Calculated properties

Formula; Space group; Case; Functional; Remark; Electron affinity [eV]
Mg2GeO4; No. 55; (010) slab, film 18.0 angstroms in thickness; HSE06 hybrid DFT; -; 2.40
TlLaI; No. 164; two-dimensional (2D) nanosheet, 1 ML; r2SCAN+D3(BJ); -; 3.50
CaMgO2; -; (010) film, about 9 Å thick, with Zn for the outermost Mg; HSE06 hybrid DFT; -; 1.26
MnKCl3; No. 127; (100) slab, film 10.3 angstroms in thickness; BEEF-vdW; not the ground state; 4.43